* Rb2RuBrCl5 (I4mm, No. 107): r²SCAN+rVV10 m* of holes parallel to the (001) plane 6.1 m_e, hole effective mass along the c axis 3.1 m_e
* MnSc3O7 (P21, No. 4): r²SCAN+U hole mass along the b-axis 1.6 m_e, hole effective mass m_h* at 9° to the [101] axis 6.1 m_e, hole effective mass m_h* at 7° to the [10−1] axis 14 m_e
* BeCrSnF6 (P1, No. 1): r²SCAN+U+rVV10 hole effective mass m_h* at 23° to the [11−1] axis 19 m_e, hole effective mass m_h* at 3° to the [1−11] axis 30 m_e
* cobalt sulphate (I-4, No. 82): r²SCAN+U m* of holes parallel to the (001) plane 4.0 m_e, hole effective mass along the c axis 3.4 m_e
* RbAgZnCl4 (P21/m, No. 11): r²SCAN+rVV10 hole mass along the b-axis 1.1 m_e, hole effective mass along the c axis 40 m_e
* Li4NiWO6 (C2, No. 5): r²SCAN+U hole effective mass m_h* at 2° to the [101] axis 1.8 m_e, hole mass along the b-axis 2.8 m_e, hole effective mass m_h* at 3° to the [10−1] axis 7.5 m_e
* Rb2VAs2 (Ibam, No. 72): r²SCAN+rVV10 hole effective mass along the c axis 0.10 m_e
* Na2PbUF8 (Pmmm, No. 47): r²SCAN+U hole mass along the b-axis 24 m_e
* CsRb2Au3 (P4/mmm, No. 123): DFT (r2SCAN) m* of holes parallel to the (001) plane 0.21 m_e, hole effective mass along the c axis 0.20 m_e
* diantimony trioxide (C2/m, No. 12): r²SCAN+rVV10 hole effective mass m_h* at 21° to the [101] axis 0.21 m_e, hole mass along the b-axis 0.77 m_e, hole effective mass m_h* at 9° to the [10−1] axis 1.0 m_e
* Sr2CaTe3 (Immm): r²SCAN+rVV10 hole mass along the b-axis 0.61 m_e, hole mass along the a-axis 0.66 m_e, hole effective mass along the c axis 0.66 m_e
* Tl3IrF6 (Immm): DFT (r2SCAN) hole mass along the a-axis 12 m_e, hole effective mass along the c axis 19 m_e, hole mass along the b-axis 36 m_e